Task: estimate the Boltzmann equation in r2SCAN result for Mg2TeO5 (Cmcm) (temperature: 300).
Answer: mean lattice thermal conductivity in r2SCAN at 300 K 7.04 W/(m K), lattice thermal conductivity in its worst direction at 300 K by the Boltzmann equation in r2SCAN 5.78 W/(m K), ratio of the best direction's lattice thermal conductivity to the worst's at 300 K by the Boltzmann equation in r2SCAN 1.34, mean width of the phonons, as a share of their frequency, at 300 K by the Boltzmann equation in r2SCAN 3.32 % and share of the lattice thermal conductivity that is tunnelling between modes at 300 K by the Boltzmann equation in r2SCAN 7.65 %

Task: estimate the Boltzmann equation in r2SCAN result for Ga4Cr2O9 (P-3c1) (temperature: 300) (remark: without scattering by spins).
Answer: mean lattice thermal conductivity in r2SCAN at 300 K 13.5 W/(m K), lattice thermal conductivity in its worst direction at 300 K by the Boltzmann equation in r2SCAN 13.12 W/(m K) and ratio of the best direction's lattice thermal conductivity to the worst's at 300 K by the Boltzmann equation in r2SCAN 1.09

Q: What does Boltzmann equation in r2SCAN give for Ti(CO3)2 (Pa-3) (temperature: 300)?
A: The mean lattice thermal conductivity in r2SCAN at 300 K is 1.38 W/(m K), the lattice thermal conductivity in its worst direction at 300 K by the Boltzmann equation in r2SCAN is 1.38 W/(m K), the ratio of the best direction's lattice thermal conductivity to the worst's at 300 K by the Boltzmann equation in r2SCAN is 1.00, the mean width of the phonons, as a share of their frequency, at 300 K by the Boltzmann equation in r2SCAN is 6.40 % and the share of the lattice thermal conductivity that is tunnelling between modes at 300 K by the Boltzmann equation in r2SCAN is 45.29 %.

Q: What does Boltzmann equation in r2SCAN give for CdZn2Te3 (Imm2) (temperature: 300)?
A: The mean lattice thermal conductivity in r2SCAN at 300 K is 6.96 W/(m K), the lattice thermal conductivity in its worst direction at 300 K by the Boltzmann equation in r2SCAN is 6.60 W/(m K), the ratio of the best direction's lattice thermal conductivity to the worst's at 300 K by the Boltzmann equation in r2SCAN is 1.13, the mean width of the phonons, as a share of their frequency, in r2SCAN at 300 K is 1.2 % and the share of the lattice thermal conductivity that is tunnelling between modes at 300 K by the Boltzmann equation in r2SCAN is 1.06 %.